DFT results

Compound  Space group  System  Functional  Remark  Outward relaxation of surface Rb atoms relative to the slab center [angstrom]
RbLuS2  R-3m  (0001) surface, ending in half a plane of Rb over S  r2SCAN+rVV10  The ionisation energy lies outside the usual range, so it may be wrong  -0.32